DFT results

Calculations on CrTiO3 (space group R32, no. 155) (+2% isotropic strain within the (0001) plane) with GGA-PBE yield a lattice constant a of 5.091 Å, a lattice parameter c of 13.84 Å, a mass density of 4.744 g/cm³, a mean distance to the closest neighbouring atom of 2.008 Å, a distance from chromium to the closest atom in its first coordination shell of 1.996 Å and a longest Cr bond length in the first coordination shell of 2.048 Å.
Calculations on In5PAs2Sb2 (space group Imm2, no. 44) (-1.5% isotropic strain within the (001) plane) with GGA-PBE yield a lattice constant a of 4.404 Å, a unit-cell edge length b of 21.98 Å, a lattice parameter c of 6.417 Å, a mass density of 5.338 g/cm³, a mean distance to the closest neighbouring atom of 2.669 Å and a distance from antimony to the closest atom in its first coordination shell of 2.818 Å.